First-principles data

1. Y2SiCl2 in R-3m: HSE computed smallest direct gap 0.86 eV